First-principles data

formula  symmetry  case  functional  result
Zn2CdMgO4  Cm  (010) surface plane, film 5.0 angstroms in thickness  HSE06@PBE  E_vac − E_CBM 3.94 eV
AgLiS  Cmcm  (100) surface, 6.8 Å film  LDA  mean nearest-neighbour (NN) spacing 2.347 Å; film thickness t from the outermost nuclear positions 4.702 Å; shortest nearest-neighbor distance 2.326 Å
Fe2Co4Ni  C2/m  (100) surface, 5.0 Å film  PBEsol  density of electronic states g(E) within roughly 0.2 eV on either side of the Fermi level 1.128 states/eV per atom; degree of spin polarisation around EF -67.65 %; maximum spin magnetic moment on a single atom 2.578 Bohr magnetons
LaRu2P2  I4/mmm  (101) surface, 7.6 Å film  r²SCAN  density of electronic states g(E) within roughly 0.2 eV on either side of the Fermi level 0.766 states/eV per atom